Calculated properties

Within HSE06 hybrid DFT, the (100) surface of MgLa2SiO6 in I4/m (5.4 Å film) is found to have an avg. NN distance rNN of 1.886 Å, a slab thickness between the outermost nuclei of 4.662 Å and a minimum distance between any two atoms of 1.673 Å.
the Pb2GaLiO6 (10-10) surface in P-31m, no. 162 (t_film = 18.7 Å) was studied in r2SCAN meta-GGA, where its avg. NN distance rNN equals 1.995 Å, its slab thickness between the outermost nuclei equals 17.71 Å and its minimum distance between any two atoms equals 1.890 Å.
Within r2SCAN meta-GGA, the InRh2Ba (10-10) surface in R-3m, no. 166 (t_film = 8.0 Å) is found to have an avg. NN distance rNN of 2.666 Å, a slab thickness between the outermost nuclei of 7.052 Å and a minimum distance between any two atoms of 2.546 Å.
the Ti4C2O (001) surface in C2/m, no. 12 (t_film = 13.9 Å) was studied in r2SCAN meta-GGA, where its avg. NN distance rNN equals 2.077 Å, its slab thickness between the outermost nuclei equals 11.97 Å and its minimum distance between any two atoms equals 2.046 Å.